First-principles data

melt-quenched amorphous TaMgOx (Ta:Mg = 64:36) / r²SCAN+rVV10 (remark: a learned potential made the glass) / harmonic vibrational heat capacity per unit mass at 100 K: 0.143 J/(g K) / harmonic vibrational heat capacity per unit mass at 150 K: 0.217 J/(g K) / harmonic vibrational heat capacity per unit mass at 200 K: 0.274 J/(g K) / harmonic vibrational heat capacity per unit mass at 250 K: 0.317 J/(g K) / harmonic vibrational heat capacity per unit mass at 300 K: 0.349 J/(g K) / harmonic vibrational heat capacity per unit mass at 400 K: 0.391 J/(g K)
melt-quenched amorphous SiC (density 2.539 g/cm³) / r²SCAN+rVV10 (remark: a learned potential made the glass; the glass is under strong stress) / harmonic vibrational heat capacity per unit mass at 500 K: 1.02 J/(g K) / harmonic vibrational heat capacity per unit mass at 600 K: 1.08 J/(g K)
amorphous B74H18N8 at 2.446 g/cm³ / r²SCAN+rVV10 (remark: a learned potential made the glass) / E: 348.298 GPa / mean coordination: 5.711 / avg. bond length: 1.740 Å / energy of formation from the elements: 0.040 eV/atom / hydrostatic pressure: 14.245 GPa
melt-quenched amorphous Hf-Al-O-N (cation ratio Hf:Al = 85:15, N/(N+O) = 0.13) / r²SCAN+rVV10 (remark: a learned potential made the glass; this method failed its lab check; its conductivities tend to be low) / diffuson thermal conductivity (Allen-Feldman) at 300 K: 0.803 W m-1 K-1 / heat diffusivity at 300 K: 0.323 mm²/s
amorphous Si60Al25B15 oxynitride with 42% N / r²SCAN+rVV10 (remark: a learned potential made the glass) / P-wave velocity VP: 7.78 km s⁻¹ / shear wave velocity: 4.45 km s⁻¹
melt-quenched amorphous Si–As–Te–S (10 at.% Si, 5 at.% As, 50 at.% Te and 35 at.% S) / r²SCAN+rVV10 (remark: a learned potential made the glass; the alloy has partly unmixed; this method failed its lab check; its conductivities tend to be low) / diffuson thermal conductivity (Allen-Feldman) at 300 K: 0.137 W m-1 K-1 / heat diffusivity at 300 K: 0.115 mm²/s
melt-quenched amorphous Sn–As–Sb–Te (15 at.% Sn, 22 at.% As, 27 at.% Sb and 36 at.% Te) / r²SCAN+rVV10 (remark: a learned potential made the glass; this method failed its lab check; its conductivities tend to be low) / κAF(600 K): 0.168 W m-1 K-1
melt-quenched amorphous SiCaAlOx (Si:Ca:Al = 50:27:23) / r²SCAN+rVV10 (remark: a learned potential made the glass) / site-averaged Al Born charge: 2.64 e / site-averaged Ca Born charge: 2.35 e / site-averaged O Born charge: -1.73 e / site-averaged Si Born charge: 3.10 e
amorphous Sb47Te29S24 / r²SCAN with HSE06's shift (remark: a learned potential made the glass) / index of refraction at 1550 nm: 4.486
melt-quenched amorphous TaZrOx (Ta:Zr = 92:8) / r²SCAN+rVV10 (remark: a learned potential made the glass) / density: 7.44 g/cm^3
melt-quenched amorphous InGaZnO (atomic ratio In:Ga:Zn:O = 14.3:14.3:14.3:57.1), As substituting for In (AsIn), mean over sites, Fermi level at the valence band's top, against black As and tetragonal In / r2SCAN meta-GGA (remark: the same calculation in HSE06 failed its lab check; a learned potential made the glass) / formation energy in charge state +2: -0.38 eV / formation energy in charge state +1: 1.14 eV / formation energy in charge state 0: 1.71 eV
a-WB (atomic ratio W:B = 70:30) / r2SCAN meta-GGA (remark: a learned potential made the glass; not converged) / S(300 K): -2.9 μV/K
melt-quenched amorphous GeGaTaOx (Ge:Ga:Ta = 73:18:9) / r²SCAN+rVV10 (remark: a learned potential made the glass) / harmonic vibrational heat capacity per unit mass at 100 K: 0.206 J/(g K) / harmonic vibrational heat capacity per unit mass at 150 K: 0.295 J/(g K) / harmonic vibrational heat capacity per unit mass at 200 K: 0.365 J/(g K) / harmonic vibrational heat capacity per unit mass at 250 K: 0.420 J/(g K) / harmonic vibrational heat capacity per unit mass at 300 K: 0.463 J/(g K) / harmonic vibrational heat capacity per unit mass at 400 K: 0.524 J/(g K)
melt-quenched amorphous ZrTiLaOx (Zr:Ti:La = 51:28:21) / r²SCAN with HSE06's shift (remark: a learned potential made the glass) / theoretical Tauc gap: 4.413 eV / index of refraction at 633 nm: 2.201
melt-quenched amorphous AlO (atomic ratio Al:O = 40:60), Cl substituting for O (ClO) / HSE06 hybrid DFT (remark: this method missed its lab check; a learned potential made the glass; only 2 of 6 sites gave a value) / SD of vertical charge transition level from E_VBM across defect sites (q: 0 → +1): 0.21 eV
melt-quenched amorphous ZrHfMgOx (Zr:Hf:Mg = 66:18:16) / r²SCAN with HSE06's shift (remark: a learned potential made the glass) / theoretical Tauc gap: 5.245 eV / index of refraction at 633 nm: 2.101
a-Ni–Cu–Al–P (41 at.% Ni, 24 at.% Cu, 23 at.% Al and 12 at.% P) / r2SCAN meta-GGA (remark: a learned potential made the glass) / Kubo-Greenwood dc resistivity at T = 300 K: 147 uOhm cm
melt-quenched amorphous Ge–Te–Se–S (16 at.% Ge, 42 at.% Te, 29 at.% Se and 13 at.% S) / r²SCAN+rVV10 (remark: a learned potential made the glass) / harmonic vibrational heat capacity per unit mass at 500 K: 0.265 J/(g K) / harmonic vibrational heat capacity per unit mass at 600 K: 0.267 J/(g K)
a-Zr–W (62 at.% Zr and 38 at.% W) / r2SCAN meta-GGA (remark: a learned potential made the glass; not converged) / S(300 K): 4.5 μV/K
a-Co–Hf (85 at.% Co and 15 at.% Hf) / r2SCAN meta-GGA (remark: a learned potential made the glass; this method failed its lab check) / phononic thermal conductivity kph at 300 K: 0.69 W m-1 K-1
melt-quenched amorphous Al-Si-Zr-Y-O-N (cation ratio Al:Si:Zr:Y = 50:24:20:6, N/(N+O) = 0.31) / r²SCAN+rVV10 (remark: a learned potential made the glass) / density: 3.759 g/cm^3 / E: 150.928 GPa / average cation coordination number: 4.797 / avg. bond length: 1.937 Å / energy of formation from the elements: -2.636 eV/atom
melt-quenched amorphous Si–Te (16 at.% Si and 84 at.% Te) / r²SCAN+rVV10 (remark: a learned potential made the glass; this method failed its lab check; its conductivities tend to be low) / diffuson thermal conductivity (Allen-Feldman) at 300 K: 0.123 W m-1 K-1 / heat diffusivity at 300 K: 0.113 mm²/s
melt-quenched amorphous HfAlOx (Hf:Al = 76:24) / r²SCAN+rVV10 (remark: a learned potential made the glass) / harmonic vibrational heat capacity per unit mass at 100 K: 0.121 J/(g K) / harmonic vibrational heat capacity per unit mass at 150 K: 0.184 J/(g K) / harmonic vibrational heat capacity per unit mass at 200 K: 0.236 J/(g K) / harmonic vibrational heat capacity per unit mass at 250 K: 0.275 J/(g K) / harmonic vibrational heat capacity per unit mass at 300 K: 0.305 J/(g K) / harmonic vibrational heat capacity per unit mass at 400 K: 0.344 J/(g K)
melt-quenched amorphous hafnium silicon oxide (Hf0.83Si0.17O2) / r²SCAN+rVV10 (remark: a learned potential made the glass) / glass-limit thermal conductivity at 300 K from Cahill's formula: 0.91 W m-1 K-1 / Cahill–Pohl κ_min(T → ∞): 1.0 W m-1 K-1 / P-wave velocity VP: 4.80 km s⁻¹ / shear wave velocity: 2.46 km s⁻¹
a-W–Zr (71 at.% W and 29 at.% Zr) / r2SCAN meta-GGA (remark: a learned potential made the glass; some cells are partly ordered; not converged) / S(300 K): 1.2 μV/K
amorphous Sb42Te58 / r²SCAN+rVV10 (remark: a learned potential made the glass; this method failed its lab check; its conductivities tend to be low) / diffuson thermal conductivity (Allen-Feldman) at 300 K: 0.164 W m-1 K-1 / heat diffusivity at 300 K: 0.144 mm²/s
melt-quenched amorphous SiNO (atomic ratio Si:N:O = 40:40:20), Bi substituting for Si (BiSi), mean over sites / HSE06 hybrid DFT (remark: this method failed its lab check in oxides; a learned potential made the glass) / (+/-) CTL above the VBM: 1.17 eV / (+/-) CTL below the CBM: 3.51 eV
melt-quenched amorphous InGaZnZrOx (In:Ga:Zn:Zr = 46:28:20:6) / r²SCAN+rVV10 (remark: a learned potential made the glass) / site-averaged Ga Born charge: 2.92 e / site-averaged In Born charge: 3.26 e / site-averaged O Born charge: -2.13 e / site-averaged Zn Born charge: 2.16 e / site-averaged Zr Born charge: 4.96 e
a-W–B (79 at.% W and 21 at.% B) / r2SCAN meta-GGA (remark: a learned potential made the glass; not converged) / S(300 K): -2.4 μV/K
amorphous WO3, As on W's site, mean over sites / HSE06 hybrid DFT (remark: this method missed its lab check; a learned potential made the glass; only 3 of 6 sites gave a value) / E_vert(-2→-3) referenced to the valence band maximum: 3.92 eV / vertical charge transition level below the CBM, charge -2 to -3: -0.21 eV
melt-quenched amorphous As–Se (6 at.% As and 94 at.% Se) / r²SCAN+rVV10 (remark: a learned potential made the glass) / harmonic vibrational heat capacity per unit mass at 500 K: 0.311 J/(g K) / harmonic vibrational heat capacity per unit mass at 600 K: 0.313 J/(g K)
melt-quenched amorphous In-Ga-Sn-O (cation ratio In:Ga:Sn = 77:17:6) / r²SCAN+rVV10 (remark: a learned potential made the glass) / density: 6.705 g/cm^3 / E: 114.423 GPa / average cation coordination number: 5.575 / avg. bond length: 2.125 Å / energy of formation from the elements: -1.825 eV/atom